Computed values

According to GGA-PBEsol, a (112̄0)-oriented Co₄NiCu₂ surface (space group R3̄m) (3.7 Å film) has a specific surface energy of 2.61 J m⁻². At the r2SCAN meta-GGA level, a (1 0 0)-oriented V₅Al surface (space group Cmmm) (8.6 Å film) shows a specific surface energy of 2.62 J m⁻². According to HISS, a sheet of AuAsTe (space group Pca21) (1 layer) has an ionization potential (IP) of 5.23 eV. According to DFT-LDA, a (112̄0)-oriented Li₂BaSrBi₂ surface (space group P3̄m1) (9.9 Å film) has an EA of 2.44 eV. At the SevenNet-0+D3(BJ) (machine-learned potential) level, In3GaSe2S2 (space group Pm) shows a Hill-averaged shear modulus G_H of 13.96 GPa, an aggregate Young's modulus Y (VRH) of 36.56 GPa and a ν_VRH of 0.309. At the HSE06 hybrid DFT level, a thin (110)-oriented layer of RhNiAl₂ (about 12 Å thick, with Co for the outermost Al) (remark: doubtful) shows a workfunction of 4.55 eV. At the r2SCAN meta-GGA level, Rb substituting for Cs (site 2 of 2) in CsFeF4 (space group P4/nmm) (1 in 4) (remark: not the ground state) shows an a of 7.775 Å, a lattice parameter c of 6.405 Å, an average distance from the impurity site to the 12 nearest atoms of 3.105 Å and a relative change in mean atomic volume of -2.109 %. According to BEEF-vdW, a thin (101)-oriented layer of Pt₄Ag (about 10 Å thick ({531} on the underlying cubic axes), with Rh for the outermost Pt) (remark: doubtful) has a workfunction of 4.99 eV. At the r2SCAN meta-GGA level, the (001) surface of Hf6Fe5Co (space group Immm) (6.6 Å film) shows a DOS within ~0.2 eV of E_F of 0.847 states/eV per atom, a degree of spin polarisation around E_F of -42.01 % and a maximum local spin moment of 2.304 μ_B. According to r2SCAN+SOC, Mg2Pd3Sn2 (space group R3m) (remark: doubtful: it includes the strain energy of another functional's geometry) has a heat of formation of -0.64 eV/atom. According to r2SCAN meta-GGA, Cd substituting for Mg in Mg4IrCu (space group I422) (1 in 32) has a DOS within ~0.4 eV of E_F of 0.263 states/eV per atom. According to SG4, a neutral missing niobium atom (v_Nb) in NbW₇ (space group R3̄m) (32-atom cell) has a DOS within ~0.4 eV of E_F of 0.491 states/eV per atom. At the rVV10 level, As substituting for Se (site 3 of 6) in NbWMoSe6 (space group Cm) (1 in 18) shows a DOS within ~0.4 eV of E_F of 0.447 states/eV per atom. At the rev-vdW-DF2 level, Al₃GaS₄I₄ (space group Cm) (remark: doubtful: it includes the strain energy of another functional's geometry) shows a heat of formation of -1.02 eV/atom. According to PET-MAD-S 1.6+D3(BJ) (machine-learned potential), CdSnAsSb (space group Cc) (remark: without LO-TO splitting) has a maximum zone-center phonon frequency (no LO-TO splitting) of 219 1/cm. According to OFR2, Hf₄S₃Se₃Te₂ (space group Cm) (remark: doubtful) has a DOS within ~0.4 eV of E_F of 0.165 states/eV per atom. At the HSE06 hybrid DFT level, a thin (0001)-oriented layer of LaBr₃ (about 11 Å thick, with Cl for the outermost Br) shows a calculated minimum direct band gap of 4.539 eV. At the r2SCAN meta-GGA level, a (0 1 0)-oriented YScMn₂CSi₂ surface (space group Cm) (3.7 Å film) shows a calculated energy band gap of 0.00 eV. At the MACE-MPA-0 (machine-learned potential) level, a neutral Sn vacancy (4-fold site) in SnSi3C (space group Cm) (30-atom cell, from the pure elements) shows a defect formation enthalpy ΔH_f of -0.38 eV. At the DFT-LDA level, a (1 1 0)-oriented Pb₆S₅ surface (space group C2/m) (5.9 Å film) (remark: doubtful: the average over energy may be far from the value at the Fermi level itself, and can even change the other way) shows a DOS within ~0.2 eV of E_F of 0.359 states/eV per atom. At the GGA-PBEsol level, a (1 0 0)-oriented Nb₄CrN₅ surface (space group I4/m) (6.9 Å film) shows a DOS within ~0.2 eV of E_F of 0.490 states/eV per atom and a degree of spin polarisation around E_F of 9.69 %. According to r2SCAN+SOC, neutral interstitial germanium (Geᵢ) in SrAg₂GaGe (space group I4mm) (25-atom cell) has a DOS within ~0.4 eV of E_F of 0.318 states/eV per atom. At the GGA-PBEsol level, Al₃GaNPAs₂ (space group Cm) shows a bulk modulus K of 95 GPa. At the r2SCAN meta-GGA level, Zr₈N₂O (space group C2/m) shows a closest atom–atom distance of 2.174 Å.